When rhombohedral CdK2Cs2P2 (R-3m, #166) is calculated with GGA-PBEsol, the volume is 39 Å3/atom.
We ran PET-OMAD-S (machine-learned potential) on K2IBr3 (C2/m) and found that its formation enthalpy is -1.3 eV/atom.
We ran TM on orthorhombic AuRb2Cl (Cmcm, #63) and found that its formation enthalpy is -1.0 eV/atom.
When triclinic MoTa4Hf (P-1, #2) is calculated with N12, the electronic DOS in a window of about ±0.4 eV centered on the Fermi energy is 1.193 states/eV per atom.
We ran PET-OMAD-S (machine-learned potential) on rhombohedral Ga2ZnCa (R-3m, #166) and found that its bulk modulus B is 49 GPa.
When hexagonal AlMoB4 (P6/mmm, #191) is calculated with GGA-PBEsol, the volume is 9 Å3/atom.
We ran r²SCAN on triclinic TiZnO3 (P-1, #2) (+2% biaxial strain in (001), no Poisson relaxation) and found that its lowest optical phonon frequency at Γ (imaginary shown as negative) is 58.21 1/cm, its average ε∞ is 3.708 and its long-wavelength index of refraction (isotropic average) is 1.926.
We ran r2SCAN+D3(BJ) on CaAgSI (R-3m) and found that its volume is 27 Å3/atom.
We ran HSE on Ba2LaTaSe6 (R-3) (remark: without LO-TO splitting) and found that its highest-frequency Γ mode without LO–TO splitting is 251 1/cm.
When BaSr2CaSe4 (Cmmm) is calculated with PET-OMat-S+D3(BJ) (machine-learned potential), the transverse sound velocity vt of the polycrystalline aggregate is 2.462 km s⁻¹ and the Debye temperature (elastic) is 261.0 K.
When monoclinic ordered CaZn0.5Cd1.5GaAl (C2, #5) is calculated with r²SCAN, the a is 6.054 Å, the unit-cell parameter b is 11.70 Å, the unit-cell edge length c is 6.056 Å, the ρ_calc is 5.236 g cm⁻³, the average nearest-neighbor distance is 2.719 Å and the β (conventional cell) is 90.51 deg.
When rhombohedral Rh3Sc2Mg2 (R-3m, #166) is calculated with r²SCAN, the intrinsic resistivity at 300 K is 12 uOhm cm.